Computed values

When a (010) slab of Ba2GeNAs (P2_1/m, monoclinic) (t_film = 8.4 Å) is calculated with HSE12, the ionization potential (IP) is 3.1 eV.
We ran SCAN+rVV10 on a neutral vacancy on the Si sublattice (site 1 of 10) in SnSi10C (Pm, monoclinic) (48-atom supercell, referenced to the pure elements) (remark: doubtful: it includes the strain energy of another functional's geometry) and found that its formation enthalpy is 3.1 eV.
We ran optB86b-vdW+U on Nb2TiVS5O3 (Cm, monoclinic) and found that its net magnetization is 0.2 μB/atom.
We ran DFT-PBEsol on a (010) slab of YHfNi2Al4 (Amm2, orthorhombic) (t_film = 8.1 Å) and found that its γ_surf is 1.9 J m⁻².
We ran PET-OMat-S (machine-learned potential) on a (010) slab of La4AuBr5 (C2/m, monoclinic) (t_film = 8.1 Å) and found that its γ_surf is 0.4 J m⁻².
We ran DFT-PBEsol on La2IrAu3Ga4 (P-4m2, tetragonal) and found that its density of states within about 0.4 eV of the Fermi energy is 0.560 states/eV per atom.
We ran DFT-PBEsol on a (100) slab of Sr4PbS5 (I4/mmm, tetragonal) (t_film = 8.4 Å) and found that its electron affinity χ is 2.6 eV.
When a (100) slab of Hg2Zn3S4Se (I-4m2, tetragonal) (t_film = 7.9 Å) is calculated with DFT-HSE06, the electron affinity χ is 4.1 eV.
When a neutral Hg vacancy (next to 2 S and 2 Te) in MgHg2STe2 (Cm) (36-atom cell, from the pure elements) is calculated with WC (remark: doubtful: it includes the strain energy of another functional's geometry), the formation enthalpy is 1.7 eV.
We ran DFT-PBEsol on a C-on-O substitution (site 2 of 4) in CaGa4O7 (C2/c, monoclinic) (7.14% C doping) and found that its net μ_spin per cell is 2 μ_B.
When a neutral Te vacancy (site 2 of 2) in BaPdTe (P-6m2) (36-atom cell, from the pure elements) is calculated with DFT-HSE06 (remark: doubtful: it includes the strain energy of another functional's geometry), the formation enthalpy is 4.4 eV.
When a Cl-on-Te substitution (site 4 of 4) in HfSnS2Te2 (P3m1, trigonal) (1 of 12 replaced) is calculated with PET-OMat-S (machine-learned potential) (remark: doubtful: it includes the strain energy of another functional's geometry), the substitution energy is -1.4 eV.
When a Mn-on-Ni substitution in YNi3Cu2 (P6/mmm, hexagonal) (1 of 18 replaced) is calculated with DFT-PBEsol, the substitution energy is 0.6 eV.
When Se substituting for N (site 1 of 2) in Zn3N2 (Ia-3) (1 in 16) is calculated with r²SCAN+rVV10, the calculated ε(lowest unoccupied) − ε(highest occupied) is 0.000 eV.
We ran DFT-PBEsol on a Cu-on-Au substitution in PdAuSn (I4mm, tetragonal) (1 of 9 replaced) and found that its density of states within about 0.4 eV of the Fermi energy is 0.362 states/eV per atom.
When a neutral Ti-on-Al antisite (site 2 of 2) in TiMnIr2Co2Al2 (P-4m2) (32-atom cell, from the pure elements) is calculated with r²SCAN+rVV10 (remark: doubtful: it includes the strain energy of another functional's geometry), the formation enthalpy is 0.2 eV.